Calculated properties

r²SCAN run on HfNi3 intermetallic (P63/mmc) finished: mean atomic volume = 12.6 Å^3/atom
HSE06 run on Li6ZnV3O3H6F23 (R3) finished: computed direct band gap = 5.81 eV, mass density = 1.15 g/cm^3, energy above the lowest-energy combination of other phases = 36 meV atom⁻¹
GGA-PBEsol run on Nb5Fe2Al13 intermetallic (I4/m) finished: formation energy per atom = -0.30 eV atom⁻¹
r2SCAN+U run on Cu2NiO3 (Pmmn) finished: magnetic moment per atom = 0.00 μB per atom
r²SCAN run on rubidium strontium beryllium hydride Rb2SrBeH6 (Fm-3m) finished: mass density = 3.14 g/cm^3, energy above the lowest-energy combination of other phases = 248 meV atom⁻¹, energy of cohesion = 2.32 eV atom⁻¹
r²SCAN run on scandium chromium sulfide Sc2CrS4 (I41/amd) finished: computed direct band gap = 0.39 eV
r²SCAN run on ordered CrTe0.5Se0.5 (P-6m2) finished: mean atomic volume = 21.5 Å^3/atom
r²SCAN run on YMo2N5 (P21/c) finished: mean atomic volume = 15.3 Å^3/atom
r²SCAN run on NaTlMgTiNbTe5 (Pm) finished: mean atomic volume = 27.6 Å^3/atom
r2SCAN+rVV10 run on CoGeMo2Se6 (P21/c) finished: formation energy per atom = -0.53 eV atom⁻¹
r2SCAN+rVV10 run on iron scandium ruthenium telluride FeSc2RuTe6 (P4/mmm) finished: largest atom-resolved magnetic moment = 3.19 Bohr magnetons, saturation magnetisation μ_0M_s = 0.02 T, magnitude of the spin polarization at the Fermi level = 4 %, ferromagnetic stabilization energy relative to the lowest competing magnetic order = -84 meV per magnetic atom
r²SCAN run on barium molybdenum silver phosphide BaMoAgP3 (P2) (remark: the magnetic order is undecided) finished: largest atom-resolved magnetic moment = 0.24 Bohr magnetons, saturation magnetisation μ_0M_s = 0.03 T, magnitude of the spin polarization at the Fermi level = 2 %, ferromagnetic stabilization energy relative to the lowest competing magnetic order = 0.0 meV per magnetic atom
r2SCAN+rVV10 run on palladium telluride PdTe5 (P2/m) finished: compression modulus = 42 GPa
r²SCAN run on Tl2GeS3(100) slab (Cmc21) finished: E_surf = 0.06 J/m2
r²SCAN run on nickel boride Ni5B3 (P-1) finished: mass density = 8.04 g/cm^3, energy above the lowest-energy combination of other phases = 2 meV atom⁻¹, energy of cohesion = 5.51 eV atom⁻¹, N(EF) = 0.45 per eV per atom
r²SCAN run on R8 Ge(12-32) slab finished: E_surf = 0.81 J/m2 [lab value: Ge (Fd-3m): surface energy 1.06 J/m² ({111} implied)]
r²SCAN run on sodium gold hafnium oxide Na3AuHf2O6 (Cm), non-spin-polarized finished: mean atomic volume = 13.4 Å^3/atom
r2SCAN+DMFT at 600 K with a fixed double counting, paramagnetic run on Nd2Fe3CoSi4 (C222), double counting: fixed, bands: r2scan, kelvin: 600 (remark: 4f levels left out) finished: paramagnetic DMFT band gap = 0.0 eV
r2SCAN+rVV10 run on SiS3 (P21/c) finished: mean atomic volume = 24.6 Å^3/atom
HSE06 run on cesium thallium antimonide Cs2TlSb (Fm-3m) finished: computed direct band gap = 1.05 eV
r2SCAN+rVV10 run on Ni3P2 (I4/mmm), no spin finished: computed electronic band gap = 0.00 eV
r²SCAN run on KPF6(11-20) slab (R-3) finished: valence band maximum below the vacuum level = 9.66 eV
GGA-PBEsol run on Sr2CoRh intermetallic (R3m) finished: magnetic moment per atom = 0.00 μB per atom
r²SCAN run on Mn2CuAl3 intermetallic (C2/m) finished: formation energy per atom = -0.27 eV atom⁻¹